LiCoO2 (C2/m); r²SCAN; magnetic moment per atom 0.25 μ_B/atom
YbSbO4 (Cmmm); HSE06; magnetic moment per atom 0.17 μ_B/atom
CsCu3NiF12 (R-3m); r²SCAN (remark: the magnetic order is undecided); site magnetic moment (max.) 1.67 μB; μ_0M_s 0.01 T; modulus of the electron spin polarization P(EF) 23 %
RbPbCl3 (P4/mbm); HSE06; calculated band gap Eg 4.29 eV
InThF7 (C2); HSE06; heat of formation -3.46 eV atom⁻¹
NaAgCdSe2 (P3m1); HSE06; calculated band gap Eg 0.74 eV
ZrVN (P4/nmm); PBE; atomic volume 12.9 A^3/atom
NaLiSnTe2 (P4/nmm); HSE06; calculated minimum direct band gap 1.02 eV